First-principles data

cubic ZnS(110)/TlCl(110) interface
functional: r2SCAN+rVV10
W_sep: 0.604 J/m2
shortest interfacial contact distance: 2.45 angstrom
interface dipole: 1.32 eV

Sb₂Te(0001)/SrCuAs(112̄0) interface
functional: r2SCAN+rVV10
remark: this method failed a lab check: work of separation
W_sep: 0.710 J/m2

Ru(0001)/Mo₃Ge(111) interface
functional: r2SCAN+rVV10
W_sep: 4.97 J/m2
shortest interfacial contact distance: 2.53 angstrom
work function of Ru minus that of Mo₃Ge: 1.19 eV

C-terminated WC(0001) covered by Cu(001)
functional: r2SCAN+rVV10
W_sep: 4.81 J/m2
work of adhesion (limited to the metal's work of cohesion): 4.04 J/m2
Young's contact angle: 0 deg
interfacial spacing d: 1.34 angstrom
experiment: Cu on WC: work of adhesion = 2.5 J/m² (1373 K, liquid metal, nonreactive, contact angle)